Simulation summary

Q: What does DD-PBE0 give for O-vacancy defect in low-density a-InGaZnO4 (5.24 g cm⁻³) (Fermi level at the conduction band minimum, against ½O2) (remark: a learned potential made the glass; not checked against measurements)?
A: The standard deviation over samples of the lowest formation energy plus long-range migration barrier, charge +2 is 0.29 eV.

Task: estimate the optB88-vdW on rev-vdW-DF2 geometries result for an ordered monolayer of the carboxylic acid C3H6O2 (R-COOH → RCOO* + H*, R = ethyl, H* on a surface anion) on bare anatase TiO2(101) (3.45 molecules per nm², 2 per cell) (remark: not checked against measurements).
Answer: grafting energy per molecule from the vapour onto the ungrafted surface (favourable when negative) -1.59 eV

Task: estimate the r2SCAN on HSE06 geometries result for the Au interstitial in alpha-quartz silica (charge 0, spin 1/2, about C1 symmetry, nucleus: Si with 4 O at 1.62 to 1.71 Å and 1 Au at 2.42 Å, 2.42 Å from the atom with the most spin) (remark: this charge is never the stable one).
Answer: spin-up minus spin-down electron count in the atom's Voronoi cell 0.083 electrons

Q: What does HSE06 on r2SCAN geometries give for an O atom (neighbours Zn at 2.00 Å (which has 5 O), Zn at 2.03 Å (4 O), Zn at 2.03 Å (5 O), In at 2.11 Å (5 O); 2.57 Å from the defect) at interstitial H (charge 0; as H on metal; nearest metals Zn at 1.7 Å, Zn at 2.1 Å, Zn at 2.5 Å, Zn at 2.8 Å and Zn at 3.1 Å) in amorphous In-Zn-O with In:Zn = 1:3 (remark: a learned potential made the glass; the structure isn't a minimum in HSE06; this form is never the stable one in HSE06)?
A: The s-channel spin population in the atom's projector augmented-wave sphere is 0.004 electrons and the np↑ − np↓ within the atomic PAW sphere is 0.092 electrons.

Task: estimate the r2SCAN + T-matrix and Boltzmann transport result for a substitutional Mn impurity at the Mg site in cubic magnesium oxide (space group Fm-3m) (neutral, 5 unpaired electrons, 1e20 defects/cm³) (remark: this method missed its lab check; leaves out scattering by the defect's spin or reorientation).
Answer: avg. phonon-defect scattering rate (ΔM only, f = 2 THz) 0.17 ns⁻¹, avg. phonon-defect scattering rate (ΔM only, f = 3 THz) 1.1 ns⁻¹, avg. phonon-defect scattering rate (ΔM only, f = 4 THz) 5.6 ns⁻¹, avg. phonon-defect scattering rate (ΔM only, f = 6 THz) 110 ns⁻¹, avg. phonon-defect scattering rate (ΔM only, f = 8 THz) 43 ns⁻¹ and avg. phonon-defect scattering rate (ΔM only, f = 12 THz) 17 ns⁻¹

Task: estimate the HSE06-D3(BJ)//r2SCAN+rVV10 result for the etch step Br2(g) → Br (on 1 Hf and 1 O) + Br (on 2 Hf) (Br2 breaking its Br-Br bond) on adsorbate-free m-HfO2(001) (1.06 nm² cell) (remark: not checked against measurements; the surface is metastable, as it has a lower form).
Answer: binding energy of the reactant on the surface before reaction (negative if bound) -1.61 eV and energy of reaction, separated reactants to product -1.71 eV

Q: What does RPBE//rev-vdW-DF2 give for cyclo[CCHCHCHCH] adsorbed on Hf/N-terminated HfN(100) (remark: the same calculation in rev-vdW-DF2 missed its lab check; the program warned about an electronic state)?
A: The energy of formation from CH4(g) and H2(g) is 6.24 eV.

Q: What does rev-vdW-DF2 give for Al(N(CH3)2)2(acac) adsorbed on Al-terminated RuAl(100) (acac: acetylacetonate)?
A: The longest C-O bond length in the adsorbate is 1.51 Å, the longest Al-N bond length in the adsorbate is 1.98 Å and the longest C-N bond length in the adsorbate is 1.49 Å.

Task: estimate the optB88-vdW//rev-vdW-DF2 result for cyclo[C(CC)CCC(CH3)(O)CHCH]* → CH3C(O)CHCHC(CC)CC* on Ru(10-11) (remark: the same calculation in rev-vdW-DF2 missed its lab check).
Answer: forward barrier Ea,fwd, referenced to the adsorbed reactant 0.84 eV

Task: estimate the DFT-HSE06 result for a C vacancy with 3 N in place of 3 Si beside it near the interface of SiO2 on the polar faces of 4H-SiC (3.8 Å into the 4H-SiC from interface 1, the Si face, (0001), of 4H-SiC against SiO2) (remark: one site in one model; this method missed its lab check).
Answer: Fermi contact coupling of 29Si at the atom carrying the most spin, charge state 0 -591.3 MHz

Q: What does optB88-vdW on rev-vdW-DF2 geometries give for an ordered monolayer of the phosphonic acid C6H2F5O3P (R-PO(OH)2 → RPO3H* + ½ H2, R = pentafluorophenyl) on pristine Cu(111) (3.64 molecules per nm², 2 per cell) (remark: this kind of calculation missed its lab check; such changes were mostly too negative; noisy by about 0.05 eV)?
A: The WF shift vs. uncoated substrate is 0.15 eV.

Task: estimate the rev-vdW-DF2//r2SCAN+rVV10 result for the reaction MoCl5 → MoCl4* + Cl* at a full inhibitor layer of acetylacetone (enol) (bound by Hacac → C5H7O2* + ½ H2; 3.4 per nm²), less one molecule per cell, on clean TiN(100) (1.78 nm² cell) (remark: not checked against measurements; an unconfirmed saddle).
Answer: ΔE‡ relative to the separated reactants -2.22 eV, Ea from the adsorbed state 0.33 eV and change in transition-state energy on inhibition, inhibited minus uninhibited, most favourable site on each surface 2.61 eV

Task: estimate the RPBE//rev-vdW-DF2 result for surface-bound BH2N(C(CH3)(NCH(CH3)2))(CH(CH3)2) on the Co(0001) slab (remark: the same calculation in rev-vdW-DF2 missed its lab check).
Answer: E_ads (negative if bound) 0.12 eV and E_f (vs. BH3(g), NH3(g), CH4(g), H2(g)) 7.11 eV

Q: What does HSE06 on r2SCAN geometries give for an O atom (bonded to 1 Ga and 3 Zn; 3.15 Å from the defect) at an O vacancy (charge +2; the missing O was bonded to 1 Ga and 3 Zn; nearest metals Zn at 2.0 Å, Zn at 2.3 Å, Zn at 2.5 Å, Ga at 3.2 Å and Ga at 3.2 Å) in amorphous Ga-Zn-O with Ga:Zn = 1:1 (remark: such values missed their lab check; a learned potential made the glass; includes a lasting rearrangement of the glass)?
A: The ¹⁷O quadrupolar coupling constant C_Q is -2.44 MHz.

Task: estimate the PBE0-D3(BJ) result for the gas-phase reaction Ru(PF3)3 → Ru(PF3)2 + PF3 (remark: a ground state's spin is unsure).
Answer: length of the Ru-P bond to the dissociating ligand before dissociation 2.191 Å, total Mayer-Wiberg bond order to the leaving ligand 0.85, relaxed force constant of the bond that breaks 193 N/m, atoms-in-molecules (AIM) charge on the leaving ligand in the reactant -0.04 e and electronic dissociation energy with fragments kept at their geometries in the reactant 194 kJ mol⁻¹

Q: What does DFT-r2SCAN give for a Ga atom (bonded to 4 O; to 5 O without the defect; 2.95 Å from the defect) at an O vacancy (charge 0; the missing O was bonded to 3 Ga; nearest metals Ga at 1.3 Å, Ga at 1.7 Å, Ga at 3.0 Å, Ga at 3.2 Å and Ga at 3.3 Å) in glassy Ga2O3 (remark: not checked against measurements; a learned potential made the glass; includes a lasting rearrangement of the glass; with the core hole its sign may differ)?
A: The initial-state contribution to the Ga 1s binding energy shift from the average over Ga atoms in the defect-free film is 0.51 eV and the initial-state ΔBE(Ga 1s) vs. the same atom without the defect is 0.39 eV.